formula & method & remark & result \\
\hline
surface step AlH(CH3)2I* + Cu* → Al(CH3)2I* + CuH* on the Al/Cu-terminated (101) surface of θ-CuAl2 & rev-vdW-DF2 & further bonds break past the saddle & Al-H distance in the transition state (breaking bond) 2.55 Å; H-Cu distance in the transition state (forming bond) 2.00 Å; magnitude of the transition state's imaginary frequency (rigid slab) 612 cm-1; net Bader charge on the adsorbate in the transition state -1.38 e; zero-point correction to the forward barrier -0.06 eV \\
the reaction AlH(CH3)* → Al(CH3)* + H* on Al-terminated Ni2Al3(10-11) & rev-vdW-DF2 & - & Al-H distance in the transition state (breaking bond) 3.01 Å; magnitude of the transition state's imaginary frequency (rigid slab) 281 cm-1; zero-point correction to the forward barrier -0.05 eV \\
the reaction AlH(CH3)F* → Al(CH3)F* + H* on Al/Ru-terminated RuAl(110) & rev-vdW-DF2 & - & Al-H distance in the transition state (breaking bond) 2.51 Å; magnitude of the transition state's imaginary frequency (rigid slab) 418 cm-1; net Bader charge on the adsorbate in the transition state 0.13 e; zero-point correction to the forward barrier -0.06 eV \\